Simulation summary

When GaAlNBi [P3m1, No. 156] (in the GaAlNSb lattice) is calculated with OFR2, the DOS within ~0.2 eV of EF is 0.400 states/eV per atom and the average vF is 5.197 10⁵ m/s. We ran r2SCAN+D3(BJ) on Cu2Te (copper(I) telluride) [Cmcm, No. 63] ((010) plane strained biaxially by -1%) and found that its DOS within ~0.2 eV of EF is 0.416 states/eV per atom, its strain energy is 0.421 meV per atom and its ⟨σ∥⟩ (tension positive) is -0.356 GPa. We ran r²SCAN on Sn3Pu [Pm-3m, No. 221] (remark: not the ground state) and found that its DOS within ~0.2 eV of EF is 0.980 states/eV per atom, its average vF is 3.272 10⁵ m/s, its spin polarization near EF is 55.34 % and its maximum spin magnetic moment on a single atom is 5.205 μ_B. We ran HSE06 on Sn2PdNi2 [P3m1, No. 156] ((0001) plane strained biaxially by +0.5%) and found that its DOS within ~0.2 eV of EF is 0.321 states/eV per atom. We ran LDA on Ag2YbLiP2 [P-3m1, No. 164] (remark: doubtful: differences from other cells or methods may come from unequal k-meshes, smearings or other settings) and found that its DOS within ~0.2 eV of EF is 0.034 states/eV per atom. We ran LDA on Zr2TiS2Se4 [P3m1] and found that its DOS within ~0.2 eV of EF is 0.154 states/eV per atom. We ran mBEEF on Zr3TiSiGe [P-6m2, No. 187] and found that its DOS within ~0.2 eV of EF is 0.287 states/eV per atom. We ran r²SCAN on Rh3Pt2Ni [P3m1] (remark: not the ground state) and found that its DOS within ~0.2 eV of EF is 1.216 states/eV per atom, its spin polarization near EF is -4.09 % and its maximum spin magnetic moment on a single atom is 1.100 μ_B.